Calculations on the β-Si3N4 (0001) facet functionalized with OH at 6.0/nm² and NH at 6.0/nm² with HSE06 ΔSCF on r²SCAN+rVV10 geometries (remark: its lab check passed, but had no case like this; the surface is metastable, as it has a lower form) yield a Si 2p3/2 core-level binding energy of an interior atom about 4 Å below the surface (relative to vacuum, calibrated against one experimental peak) of 107.14 eV and a N 1s core-level binding energy of an interior atom about 4 Å below the surface (relative to vacuum, calibrated against one experimental peak) of 402.90 eV.
With optB88-vdW//rev-vdW-DF2, we obtain for the dissociation of adsorbed N2H4 into adsorbed NH2NH and H on F-precovered Mo(110) (7.1 F atoms per nm²) (slab area 1.12 × 10⁻¹⁴ cm² per cell) (remark: not checked against measurements; the layer rearranges into a higher form than its reference, and a lower one may exist) an energy of reaction with all species adsorbed separately of -0.59 eV.
With rev-vdW-DF2//r²SCAN+rVV10, we obtain for CH2/a-HfO2 with 6.7 surface OH groups per nm² (coverage 0.84 per nm², reacted: CH3 (with H from the surface, on O)) (remark: not checked against measurements; one small patch, and a learned potential made the glass; other products may be lower) an E_ads for reactive adsorption from the gas phase (negative if exothermic) of -4.09 eV.
With transition-state theory with Eckart tunneling on ωB97M-V//ωB97X-D3(BJ), we obtain for the gas-phase protolysis Ti(N(CH3)2)4 + CH3OH → Ti(N(CH3)2)3(CH3O) + HN(CH3)2 (remark: this method missed its lab check on rates; overstated, as the saddle lies below the reactants) a decadic logarithm of the fraction of reactive collisions in the infinite-pressure limit at 100 °C of -5.7, a decadic logarithm of the fraction of reactive collisions in the infinite-pressure limit at 200 °C of -5.7, a decadic logarithm of the fraction of reactive collisions in the infinite-pressure limit at 300 °C of -5.7 and a decadic logarithm of the fraction of reactive collisions in the infinite-pressure limit at 400 °C of -5.6.
Calculations on a Co-for-In substitution (Co_{In}) in c-In2O3 (charge +1, spin 1/2, on the In site with 6 O at a mean 2.18 Å, about S6 symmetry, nucleus: Co with 6 O at 1.94 Å, part of the defect and with the most spin) with PBEsol on HSE06 geometries yield a spin-up minus spin-down electron count in the atom's Voronoi cell of 0.822 electrons.
Calculations on the dissociative (e,2e) reaction of gas-phase HNiPr2 leading to atomic H and rearranged NiPr2⁺ (parent molecule: diisopropylamine) with PBE0-D3(BJ)//ωB97X-D3(BJ) yield a thermodynamic energy threshold E_thr at 0 K of 8.97 eV.
Calculations on an adlayer of CHC on Mo/N-terminated β-Mo2N(001) (1.08 nm² cell) with r²SCAN+rVV10//rev-vdW-DF2 (remark: not checked against measurements) yield an average formation energy per adsorbate at a coverage of 9.3 nm⁻², relative to gas-phase CH4 and H2 of 3.32 eV.
With r2SCAN, we obtain for an O atom (bonded to 2 In and 2 Ga; 3.58 Å from the defect) at interstitial H (charge -1; as a hydroxyl; nearest metals Ga at 2.4 Å, Zn at 2.8 Å, In at 2.9 Å, Ga at 3.0 Å and Ga at 3.2 Å) in low-density a-InGaZnO4 (ρ = 5.24 g/cm³) (remark: such values missed their lab check; a learned potential made the glass; it may ionize in a larger cell; metals trap two of the electrons, and in HSE06 such forms are almost never as stable as charge +1; includes a lasting rearrangement of the glass) a ¹⁷O quadrupole coupling C_Q (eQV_zz/h) of -1.93 MHz and a quadrupolar asymmetry parameter ηQ of 0.79.
Calculations on wurtzite-structure ZnO with 16.7% of its cation sites occupied by Mg ((0001) film, -2% biaxial strain, one Zn40Mg8O48 SQS) with r²SCAN+rVV10 (remark: not checked against measurements) yield a lattice constant a of 3.167 Å and a cell parameter c of 5.286 Å.
Calculations on Si (space group Fd-3m) (under [221] uniaxial tensile stress) with r2SCAN yield an energy relative to the unstrained structure at 1% tensile strain of 1.2 meV per atom, an energy relative to the unstrained structure at 2.5% tensile strain of 7.0 meV per atom, an energy relative to the unstrained structure at 5% tensile strain of 27.2 meV per atom, an energy relative to the unstrained structure at 7.5% tensile strain of 58.9 meV per atom, an energy relative to the unstrained structure at 10% tensile strain of 100.5 meV per atom and an energy relative to the unstrained structure at 12.5% tensile strain of 150.2 meV per atom.
Calculations on Ba-doped polar orthorhombic ZrO2 (Pca2₁) with Ba on 6.25% of cation sites and charge-compensating vacancies on 3.12% of O sites ((001) film, 0% biaxial strain, one Zr30Ba2O62 SQS) with r²SCAN+rVV10 yield a density of 6.012 g/cm3 and an effective polar phonon frequency of 291 cm⁻¹.
Calculations on gaseous MoClBr3⁺ (doublet, cation of: tribromochloromolybdenum) with ωB97X-D3(BJ) yield a ZPE of 0.123 eV, a smallest harmonic wavenumber of 25 cm⁻¹ and a max. harmonic vib. freq. of 504 cm⁻¹.
With HSE06, we obtain for B-doped polar orthorhombic HfO2 (Pca2₁) with B on 6.25% of cation sites and charge-compensating vacancies on 1.56% of O sites (unstressed, one Hf30B2O63 special quasi-random structure, single-domain, long axis labelled 1, positive 3 along the polarization relative to the fluorite parent phase) (remark: not checked against measurements) an elastic stiffness C44 of 83 GPa, an elastic stiffness C55 of 66 GPa and an elastic stiffness C66 of 108 GPa.
With r²SCAN+rVV10, we obtain for the reaction Cl* + H* → HCl(g) (recombinative desorption) at the two atoms of one dimer (Si-Cl and Ge-H) on otherwise Cl-covered Si(001)-2×1 (2.36 nm² cell) a zero-point vibrational energy correction to the barrier height of -0.05 eV and a ZPE contribution to the reaction energy, taken to the separated products of -0.07 eV.
Calculations on the reaction N2* → 2 N* on Co/Si-terminated CoSi(100) precovered with 15.4 Si per nm² (slab area 1.17 × 10⁻¹⁴ cm² per cell) with r²SCAN+rVV10//rev-vdW-DF2 (remark: not checked against measurements; the surface itself rearranges; the slab's lower magnetic state isn't used) yield an energy of reaction with all species adsorbed separately of -3.11 eV.
Calculations on Zr2PdSb3 (space group P-4m2) (crystal structure from r2SCAN) with PBEsol yield a ρλ along the a axis at constant λ of 14.7 ×10⁻¹⁶ Ω m², a resistivity–mean free path product for transport along c, constant-λ approximation of 55.7 ×10⁻¹⁶ Ω m² and a resistivity-mean free path product ρλ in the constant-λ approximation (from the orientationally averaged conductivity) of 19.5 ×10⁻¹⁶ Ω m².
With r²SCAN-D4//ωB97X-D3(BJ), we obtain for gaseous WCpH (name: (cyclopentadienyl)hydridotungsten) a relative electronic energy of the quintet state (triplet = 0) of 0.27 eV.
Calculations on an O atom (bonded to 1 In and 2 Ga; 3.94 Å from the defect) at interstitial H (charge -1; as H on metal; nearest metals In at 1.7 Å, Ga at 1.9 Å, Zn at 2.9 Å, Ga at 3.0 Å and Ga at 3.2 Å) in amorphous 3:1:2 indium-gallium-zinc oxide with r2SCAN (remark: such values missed their lab check; a learned potential made the glass; usually not the lowest form at this charge) yield a ¹⁷O quadrupole coupling C_Q (eQV_zz/h) of 4.76 MHz and a quadrupolar asymmetry parameter ηQ of 0.14.
With optB88-vdW//r²SCAN+rVV10, we obtain for bis(ethylbenzene)molybdenum adsorbed on a full inhibitor layer of butylphosphonic acid (bound by BuPO3H2 → PC4H10O3* + ½ H2; 5.4 per nm²) on bare (110) face of tungsten (1.48 nm² of surface per supercell) (remark: not checked against measurements) a ΔE_ads for the molecularly adsorbed state (negative = stable) of -0.89 eV.
Calculations on the reaction Hf(NEtMe)4 → C12H31HfN4* + H* (by C-H scission; Hf(NEtMe)4 = tetrakis(ethylmethylamido)hafnium) on bare Cu(111) (1.48 nm² cell) with r²SCAN+rVV10 yield a dTS(C–H) of the bond cleaved in the reaction of 1.64 Å, a lower bound on the saddle-point imaginary frequency of 799 cm⁻¹ and a ZPE correction to the transition-state energy, relative to the separated reactants of -0.14 eV.
With RPBE, we obtain for C49 HfSi2 (space group Cmcm) (remark: not checked against measurements) a ballistic conductance per unit area across the (111) plane of 0.389 ×10¹⁵ S/m² and an average Sharvin conductance per unit area over all plane orientations of 0.350 ×10¹⁵ S/m².
Calculations on Te-doped InAs (F-43m, 5.6×10²⁰ cm⁻³, 3.12% of As sites substituted) (ordered neutral dopants, r2SCAN+rVV10 lattice parameters of the pristine host, spin-orbit coupling neglected) with TASK on r²SCAN geometries (remark: not checked against measurements) yield an rms electron–defect scattering matrix element of the dopant multiplied by supercell volume Ω, for q = 0.90 Å⁻¹ at 1.27 eV from the conduction band edge of 52 eV Å³.
With PBEsol, we obtain for perovskite CaTiO3 with 5 Sn for Ti in 8 formula units (one quasi-random cell, stress-free, space group P1) (remark: not checked against measurements) a calculated band gap Eg of 3.22 eV.
With LAK on r²SCAN geometries, we obtain for a Ga atom (bonded to 4 O at 1.85 to 1.88 Å) in amorphous 5:1:6 indium-gallium-zinc oxide (sample 3, generated by quenching, no defect introduced) (remark: such values missed their lab check; a learned potential made the glass) a ⁷¹Ga C_Q of -11.0 MHz.
With rev-vdW-DF2, we obtain for cyclo[CH(Si)CHCHCHCH] adsorbed on Si-terminated CoSi2(111) a net atoms-in-molecules (AIM) charge of the adsorbate of 0.30 e, a work function change upon adsorption at one adsorbate per 1.12 nm² of -0.61 eV and an upper end of the adsorbate's harmonic vibrational spectrum of 3136 cm⁻¹.
Calculations on 1/3[-12-10](10-10) slip in ZnO (space group P6_3mc) (cut at d = 1.86 Å, in-plane biaxial strain ε∥ = −2% (tension positive)) with HSE06 on r²SCAN geometries (remark: not checked against measurements) yield an unstable stacking fault energy γ_usf with relaxation only normal to the slip plane of 1044 mJ/m².
With PBEsol, we obtain for C migration by the interstitial mechanism in cubic Sc2O3 (space group Ia-3) (path: the lowest for long-range travel, charge +4) (remark: not checked against measurements) a diffusion energy barrier of 1.72 eV.
Calculations on one impact of a neutral 14 eV Ar atom on (0001) facet of a graphite crystal (45° off-normal incidence, aimed along a line 1.47 Å from one top-layer C atom and 0.92 Å from another, substrate temperature 0 K, depths relative to the highest substrate atom, negative above it) with r²SCAN molecular dynamics (remark: one trajectory, not a mean) yield a potential energy gained by the system at time 1.3 fs of -0.03 eV, a potential energy gained by the system at time 9.2 fs of 0.05 eV, a potential energy gained by the system at time 17.2 fs of 0.52 eV, a potential energy gained by the system at time 25.4 fs of 2.28 eV, a potential energy gained by the system at time 34.8 fs of 4.72 eV and a potential energy gained by the system at time 46.1 fs of 4.64 eV.
With B3LYP-D4/C-PCM, we obtain for the intermediate in the aqueous cleavage of the Ge-H bond of Ge(SiH3)2F-H (a cluster model of SiGe) by HF (3 further explicit waters, etchant at 1 mol/L, associative path; at this point: adduct) a r(Ge–H_leaving) of 1.539 Å.
Calculations on an O vacancy defect (Vac_{O}) in baddeleyite (ZrO2) (charge +2, on the O site with 3 Zr at 2.05 to 2.16 Å, atom: O with 4 Zr at 2.10 to 2.39 Å, 2.2 Å from the defect) with HSE06 ΔSCF on r²SCAN geometries (remark: such values missed their lab check) yield an oxygen 1s core-electron binding energy minus its value at the same site in the defect-free lattice of 0.80 eV and an O 1s core-level shift with respect to the site-averaged pristine bulk value of 1.05 eV.
With ωB97M-V//ωB97X-D3(BJ), we obtain for the gas-phase ion-pair formation e⁻ + SiH3(NsBu2) → SiH3⁻ + NsBu2⁺ (rearranged) + e⁻ (remark: not checked against measurements) a thermodynamic energy threshold E_thr at 0 K of 6.80 eV.
With HSE06 (partly with r²SCAN force constants) + T-matrix and Boltzmann transport, we obtain for interstitial H in cubic BAs (space group F-43m) (neutral, 1 unpaired electron, 1e20 defects/cm³) (remark: the same calculation in r2SCAN missed its lab check; leaves out scattering by the defect's spin or reorientation; from a small supercell, whose images affect the defect strongly; rough, as an atom is too loosely held to be harmonic) a κL (300 K, massless defect, IFC perturbation only) of 204 W/mK.